Computed values

With r2SCAN, we obtain for FeSc₆Te₂ (P6̄2m) a bulk elastic modulus of 71 GPa.

With r2SCAN, we obtain for Sc2AlTi2N3 (P63/mmc) a bulk elastic modulus of 181 GPa.

Calculations on GePN₃ (Cc) with r2SCAN yield a bulk elastic modulus of 121 GPa.

Calculations on Fe₁₁Si₅ (Pm3̄m) with r2SCAN yield a bulk elastic modulus of 230 GPa.

With r²SCAN+rVV10, we obtain for RbBe₂(BO₃)F₂ (RBBF) (R32) a bulk elastic modulus of 58 GPa.

With r2SCAN, we obtain for Mn₄BiCa₃O₁₂ (Pm) a bulk elastic modulus of 190 GPa.

Calculations on VHfAs (Pnma) with r2SCAN yield a bulk elastic modulus of 137 GPa.

Calculations on CdTl₂GeTe₄ (I4̄2m) with r²SCAN+rVV10 yield a bulk elastic modulus of 27 GPa.

With r²SCAN+U, we obtain for Mo₃Sr₂O₈ (P6₃mc) a bulk elastic modulus of 139 GPa.

With r2SCAN, we obtain for HgLi₂SiSe₄ (I4̄2m) a bulk elastic modulus of 38 GPa.

With r2SCAN, we obtain for Nb2Se (C2/m) a bulk elastic modulus of 128 GPa.

Calculations on YBa₅O₆ (C2/m) with r²SCAN+rVV10 yield a bulk elastic modulus of 86 GPa.

Calculations on TmPt7Sb2 (I4/mmm) with r2SCAN yield a bulk elastic modulus of 179 GPa.

Calculations on ordered Zr₄.₅Ti₀.₅In (Pmmm) with PBEsol yield a bulk elastic modulus of 102 GPa.

Calculations on ScTe (scandium monotelluride) (P6₃/mmc) with r²SCAN+rVV10 yield a bulk elastic modulus of 71 GPa.

With r2SCAN, we obtain for Al₂Zr₃N (P4₁32) (spin polarisation off) a bulk elastic modulus of 146 GPa.

With r2SCAN, we obtain for Tm₄BS₃ (Cmmm) a bulk elastic modulus of 98 GPa.

Calculations on SrCaMnO4 (I4mm) with r²SCAN+U yield a bulk elastic modulus of 147 GPa.

With r2SCAN, we obtain for Nb₁₄ZnLi₁₂O₄₂ (P1) a bulk elastic modulus of 117 GPa.

Calculations on ordered Mg₀.₅Hg₀.₅GeP₂ (I4̄) with r2SCAN yield a bulk elastic modulus of 73 GPa.

Calculations on ScRbS₂ (P6₃/mmc) with r2SCAN yield a bulk elastic modulus of 52 GPa.

Calculations on BeCd₄S₅ (I4̄) with r2SCAN yield a bulk elastic modulus of 66 GPa.

Calculations on LiNbO3-type zinc metagermanate (R3c) with r²SCAN+rVV10 yield a bulk elastic modulus of 232 GPa.

With PBEsol, we obtain for Ti₂PbCaO₆ (Amm2) a bulk elastic modulus of 84 GPa.